Formula; Symmetry; Case; Theory; Remark; Result
orthorhombic ordered Cd0.2Zn0.8O; Immm, no. 71; ε_[010] = +3%, uniaxial; SevenNet-l3i5 (machine-learned potential); -; volume 11 Å3/atom
hexagonal Cu6HfY2; P6/mmm, no. 191; -; r2SCAN+D3(BJ)-ATM+SOC; -; volume 17 Å3/atom
rhombohedral AgMo; R-3m, no. 166; -; EAM (force field); -; lowest optical-branch frequency at the BZ center (negative for an imaginary mode) 78.03 cm^-1
triclinic C9H6FNO3Se; P-1, no. 2; -; r2SCAN+D3(BJ)-ATM; -; ΔEf -0.1 eV atom⁻¹
tetragonal Ga2NbTa2; P4/mbm, no. 127; -; HSE06; -; "C33 293.6 GPa; C44 149.3 GPa; Poisson's ratio (Hill) 0.254; vL (polycrystal) 5.408 km/s; polycrystalline transverse sound velocity 3.107 km/s; Debye temperature from elastic wave velocities 403.4 K"
Kr; P63/mmc; -; LDA (VWN); doubtful; directionally averaged hole effective mass (harmonic mean) 2.892 mₑ
trigonal Zr3Se2Te4; P-3m1, no. 164; -; r2SCAN+D3(BJ); -; volume 29 Å3/atom
tetragonal AuCuSr4Sb2; P4/mmm, no. 123; -; PBEsol+D3(BJ); -; lowest optical-branch frequency at the BZ center (negative for an imaginary mode) 39.32 cm^-1
trigonal Ni2Au7; P-31m, no. 162; ε_[1-100] = -1.5%, uniaxial; SevenNet-l3i5 (machine-learned potential); -; "energy difference ΔE with respect to the unstrained lattice 0.986 meV atom⁻¹; longitudinal stress in uniaxial tension (+) or compression (−) -1.347 GPa"
rhombohedral CdPb4Se5; R-3m, no. 166; -; WC; -; calculated energy band gap 0.5 eV
triclinic Sc2BaTe4O12; P-1, no. 2; under uniaxial strain of -3.6% in the [100] direction, other dimensions fixed; HSE06; -; calculated energy band gap 4.7 eV
monoclinic SnCuAgTe3; P21/m, no. 11; under uniaxial strain of +1.6% in the [100] direction, other dimensions fixed; r2SCAN; -; "density of states N(E) averaged over approximately EF ± 0.4 eV 0.453 states/eV per atom; energy difference ΔE with respect to the unstrained lattice 1.321 meV atom⁻¹; longitudinal stress in uniaxial tension (+) or compression (−) 1.043 GPa"
Rb2K2MgP2; R-3m; -; r2SCAN; -; ΔEf -0.4 eV atom⁻¹
tetragonal ordered ReAl0.5Ga0.5Si; P4mm, no. 99; -; HSE06; -; "a-axis length 3.168 Å; cell length c 8.016 Å; density 10.84 g cm⁻³; nearest-neighbor distance averaged over all atoms 2.556 Å"
cubic Se; Pm-3m, no. 221; -; PBEsol; -; "density of states N(E) averaged over approximately EF ± 0.2 eV 0.499 states/eV per atom; average Fermi velocity 15.80 10⁵ m/s"
monoclinic VMo2Se6; C2/m, no. 12; -; TASK; -; magnetic moment 0.1 Bohr magnetons per atom